DFT results

compound, symmetry, system, theory, E_ads of CO (HSE06) [eV]
orthorhombic zinc silicon nitride, Pmc21, (010) facet, the study of adsorption in HSE06 (starting from r2SCAN's structures), -0.40
orthorhombic KSi3As3, Pbam, (010) facet, the study of adsorption in HSE06 (starting from r2SCAN's structures), -0.16
rhombohedral potassium hexachlorotantalate(V), R-3, (11-20) facet, the study of adsorption in HSE06 (starting from r2SCAN+rVV10's structures), -0.07
monoclinic tripotassium hexachloromolybdate, P21/c, (11-1) facet, the study of adsorption in HSE06 (starting from r2SCAN's structures), -0.10
tetragonal Sn5AuSe4, I4/mmm, (001) facet, the study of adsorption in HSE06 (starting from r2SCAN+rVV10's structures), -0.01
Gd3AlO, Pm-3m, "(111) surface, slab: large", the study of adsorption in HSE06 (starting from r2SCAN's structures), -2.54
orthorhombic CdSiN2, Pmc21, (010) facet, the study of adsorption in HSE06 (starting from r2SCAN's structures), -0.73
wurtzite magnesium telluride, -, (11-20) facet, the study of adsorption in HSE06 (starting from r2SCAN+rVV10's structures), -0.36